r2SCAN ΔSCF gives La on Zr's site next to W on Hf's site in HfZrO4 (Pc) (polar orthorhombic phase, Hf and Zr in alternate (001) planes, charge +1, atom: W with 7 O at 1.84 to 2.28 Å, part of the defect) (remark: such values missed their lab check, which had only other elements) a W 4f core-level binding energy shift relative to substitutional W on the Hf site in charge state +2 of -0.23 eV, a W 4f initial-state CLS vs. W_Hf (q = +2) of -0.26 eV and a final-state relaxation contribution to the W 4f BE shift (reference: W on the Hf sublattice at charge +2) of 0.03 eV.
PBEsol ΔSCF on HSE06+D3(BJ) geometries predicts that a W atom (bonded to 5 Se at 2.48 to 2.53 Å and 1 W at 3.14 Å; 2.6 Å from the defect's centre; 3.1 Å into the monolayer WSe2 from the other interface) at a Se vacancy (charge -2; 1.6 Å into the monolayer WSe2 from the interface) in a stack of single-layer WSe2 with an amorphous HfO2 overlayer (remark: atoms' shifts narrowly missed their lab check; one small model of the interface) has a W 4f BE shift with respect to the mean line of pristine 1L WSe2 of -1.23 eV, an initial-state part of the W 4f shift (relative to the mean line inside the monolayer WSe2 without the defect) of -1.18 eV and a final-state (screening) part of the W 4f shift (relative to the mean line inside the monolayer WSe2 without the defect) of -0.05 eV.
PBEsol ΔSCF on r2SCAN geometries gives a carbon–tungsten defect pair (CO–WIn) in cubic In2O3 (charge +3, on the In site with 6 O at 2.13 to 2.23 Å, atom: W with 1 C at 1.90 Å and 5 O at 1.95 to 2.04 Å, part of the defect) (remark: such values missed their lab check, which had only other elements; less sure, as charge may have moved towards the hole) a W 4f core-level binding energy shift relative to substitutional W on the In site in charge state +3 of -1.15 eV.
r2SCAN ΔSCF predicts that Mo on W's site next to interstitial H in 2H-WS2 (P63/mmc) (2H polytype, at the measured lattice, charge +1, atom: W with 1 H at 1.85 Å and 6 S at 2.39 to 2.44 Å, 1.9 Å from the defect) (remark: such values missed their lab check, which had only other elements) has a ΔBE(W 4f) vs. defect-free bulk of 0.85 eV, an initial-state W 4f binding-energy shift with respect to the pristine crystal of 0.83 eV and a core-hole screening component of the tungsten 4f XPS chemical shift vs. the defect-free crystal of 0.02 eV.
LAK ΔSCF on r2SCAN geometries gives a W atom (bonded to 1 H at 1.85 Å, 2 O at 2.14 to 2.18 Å and 6 W at 2.70 to 3.29 Å; bonded to the added H; in the electrode's outer plane) at interstitial H (1.2 Å outside the electrode's outer plane) in a stack of amorphous HfO2 sandwiched between W(110) electrodes with 6.2 additional O atoms/nm² (remark: atoms' shifts narrowly missed their lab check; one small model of the interface; the stack has a lower, rebuilt form) a W 4f binding energy shift with respect to the same atom without the defect of 0.11 eV.